Compound, Space group, System, Functional, Remark, Result
TaNi2Al, "Immm, no. 71", -, EAM (force field), -, highest zone-center phonon frequency of the computed cell 293.5 cm^-1
Y4Ge2BrCl3, "Cm, no. 8", -, r2SCAN+D3(BJ), -, highest zone-center phonon frequency of the computed cell 242.7 cm^-1; mixing enthalpy with respect to P-3m1 Y2GeCl2 and P-3m1 Y2GeBr2 1.361 meV atom⁻¹
α-LiGaO2, R-3m, -, DFT-HSE06, -, highest zone-center phonon frequency of the computed cell 600.2 cm^-1
Cs4Cu2AuAg, "Pmm2, no. 25", -, DFT-r2SCAN, -, highest zone-center phonon frequency of the computed cell 213.2 cm^-1
SnGe2SeS2, "Cm, no. 8", -, DFT-PBEsol, -, highest zone-center phonon frequency of the computed cell 249.8 cm^-1
Ga3AlSb3As, "Pm, no. 6", -, DFT-r2SCAN, -, highest zone-center phonon frequency of the computed cell 333.7 cm^-1; mixing enthalpy with respect to Amm2 Ga3AlSb4 and Amm2 Ga3AlAs4 28.37 meV atom⁻¹
MoS3 (molybdenum trisulfide), "P4/ncc, no. 130", -, r2SCAN+D3(BJ), -, highest zone-center phonon frequency of the computed cell 565.0 cm^-1
W2Al2SO7, Imm2, -, DFT-PBEsol, -, highest zone-center phonon frequency of the computed cell 805.8 cm^-1
AuGeSb, P3m1, -, PET-OMat-S (machine-learned potential), doubtful: it relaxed to a cell whose proportions differ from the given one's by over 8%, highest zone-center phonon frequency of the computed cell 133.9 cm^-1
Ba4Te3S, Pm-3m, -, DFT-r2SCAN, -, highest zone-center phonon frequency of the computed cell 116.3 cm^-1; mixing enthalpy with respect to Fm-3m BaTe and Fm-3m BaS 62.92 meV atom⁻¹
Sc2CCl2, "R-3m, no. 166", -, SevenNet-l3i5+D3(BJ) (machine-learned potential), -, highest zone-center phonon frequency of the computed cell 581.6 cm^-1
In3AlAs2P2, "Pmm2, no. 25", -, PET-OMAD-S (machine-learned potential), -, highest zone-center phonon frequency of the computed cell 390.4 cm^-1; mixing enthalpy with respect to Pmm2 In3AlP4 and Pmm2 In3AlAs4 2.990 meV atom⁻¹
GaFeN8, "P-1, no. 2", -, SevenNet-l3i5 (machine-learned potential), -, highest zone-center phonon frequency of the computed cell 1101 cm^-1
Ga4S4TeSe, "Imm2, no. 44", -, DFT-r2SCAN, -, highest zone-center phonon frequency of the computed cell 389.6 cm^-1; mixing enthalpy with respect to I41md Ga2S2Te and I41md Ga2S2Se 1.551 meV atom⁻¹
Co2MnNiB2, "Fmm2, no. 42", -, SevenNet-0 (machine-learned potential), -, highest zone-center phonon frequency of the computed cell 510.1 cm^-1; mixing enthalpy with respect to Fmmm CoNiB and Fmmm CoMnB 32.76 meV atom⁻¹
HfTiN2S, "I4mm, no. 107", -, DFT-HSE06, -, highest zone-center phonon frequency of the computed cell 852.5 cm^-1
IrOCl, "P3m1, no. 156", -, vdW-DF-C09, doubtful: it relaxed to a cell whose proportions differ from the given one's by over 8%, highest zone-center phonon frequency of the computed cell 482.2 cm^-1
MgCdHgTe3, "Imm2, no. 44", -, DFT-r2SCAN, -, highest zone-center phonon frequency of the computed cell 258.5 cm^-1
Tl2SBr5Cl, "I4mm, no. 107", -, DFT-HSE06, -, highest zone-center phonon frequency of the computed cell 309.4 cm^-1
alpha-tungsten trioxide, "P4/nmm, no. 129", (100)-plane biaxial strain: -2.4%, PET-OMAD-S (machine-learned potential), -, highest zone-center phonon frequency of the computed cell 1041 cm^-1; E_strain 13.11 meV atom⁻¹; avg. in-plane stress (+ = tension) -6.613 GPa
ordered KI1.5Br0.5, "C2/m, no. 12", -, DFT-HSE06, -, highest zone-center phonon frequency of the computed cell 166.2 cm^-1
InGa4Sb3P2, "Imm2, no. 44", -, DFT-r2SCAN, -, highest zone-center phonon frequency of the computed cell 351.5 cm^-1; mixing enthalpy with respect to Imm2 InGa4Sb5 and Imm2 InGa4P5 51.61 meV atom⁻¹
A15 Mo3Al, "Pm-3n, no. 223", -, PET-OMat-S (machine-learned potential), -, highest zone-center phonon frequency of the computed cell 340.9 cm^-1
GeSnSe2, C2/m, -, rev-vdW-DF2, "doubtful: differences from other cells or methods may come from unequal k-meshes, smearings or other settings", highest zone-center phonon frequency of the computed cell 148.7 cm^-1
In4Bi3Sb, "P-43m, no. 215", -, DFT-PBEsol, -, highest zone-center phonon frequency of the computed cell 158.3 cm^-1; mixing enthalpy with respect to F-43m InSb and F-43m InBi 3.444 meV atom⁻¹
CdTe, R3m, -, DFT-r2SCAN, -, highest zone-center phonon frequency of the computed cell 150.1 cm^-1
ordered Cs0.75K0.25H, "Pm-3m, no. 221", -, DFT-HSE06, -, highest zone-center phonon frequency of the computed cell 545.3 cm^-1; VRH Poisson's ratio 0.206; longitudinal sound velocity vl (polycrystalline) 2.620 km/s; polycrystalline shear wave velocity 1.594 km/s; Debye temperature derived from elastic moduli 167.2 K
KRb2Sc3Te6, "Cm, no. 8", -, DFT-r2SCAN, -, highest zone-center phonon frequency of the computed cell 240.2 cm^-1; mixing enthalpy with respect to R3m RbScTe2 and R3m KScTe2 2.250 meV atom⁻¹
K5AuBr4, "C2/m, no. 12", -, DFT-PBEsol, -, highest zone-center phonon frequency of the computed cell 131.6 cm^-1
NaH2N, "Pmmn, no. 59", -, DFT-PBEsol, -, highest zone-center phonon frequency of the computed cell 3350 cm^-1
SrO (strontium oxide), "P4/nmm, no. 129", -, r2SCAN+rVV10, -, highest zone-center phonon frequency of the computed cell 428.4 cm^-1
Sr2Al7GaS14, "P1, no. 1", -, SevenNet-l3i5 (machine-learned potential), -, highest zone-center phonon frequency of the computed cell 486.7 cm^-1; mixing enthalpy with respect to C2/c SrGa4S7 and C2/c SrAl4S7 -0.414 meV atom⁻¹